According to revPBE, a Bi substitutional on Te (site 2 of 2) in Ge2TeSe (R3m) (1 in 8) has an energy of substitution of 1.07 eV.
According to DFT-PBE, GeSc2Te4 (I-4m2) has an atomic volume of 29.2 Å^3/atom.
At the DFT-PBEsol level, InAlGa2O6 (Cm) (remark: doubtful: it includes the strain energy of another functional's geometry) shows an energy relative to the composition-weighted average of GaAlO3 and GaInO3 in their Cm forms of -8.514 meV/atom.
According to DFT-PBE, a neutral S vacancy defect in Hf3SSe5 (P3m1) (63-atom cell) (remark: doubtful) has a total magnetic moment per cell of 0.000 μB.
Experimentally, SiO2 (amorphous) has an electron affinity of 0.9 eV (300 K, approximate). At the DFT (LDA) level, the (001) facet of moganite (SiO2) (13.7 Å film) shows an electron affinity χ of 4.79 eV.
According to DFT-PBEsol, Ta substituting for Ti in rock-salt TiC (Fm-3m) (1 in 16) has an energy of substitution of -0.07 eV.
According to DFT-PBE, the (11-20) facet of gray antimony (Sb) (4.4 Å film) has a mean NN distance of 2.899 Å, a film thickness t from the outermost nuclear positions of 1.811 Å and a shortest nearest-neighbor distance of 2.899 Å.
According to DFT-PBEsol, Ag4SeTe (Pc) has an atomic volume of 20.7 Å^3/atom.
According to DFT-r2SCAN, GeBi2Te4 (R3m) (remark: doubtful) has a me* of 0.13 m0.
At the DFT-PBEsol level, a neutral Nb vacancy defect (next to 2 C and 4 N) in Nb3Ta2CN4 (Cm) (30-atom cell) shows a density of states N(E) averaged over approximately EF ± 0.4 eV of 0.300 states/eV per atom.
At the DFT-r2SCAN level, NbN(110) surface (I4_1md) (5.1 Å film) shows an E_vac − E_VBM of 2.96 eV.
At the revPBE level, GaBP2 (Pmc2_1) (remark: doubtful: the gap is so narrow that the bands may be inverted) shows a harmonic mean of the directional hole effective masses of 0.324 m0.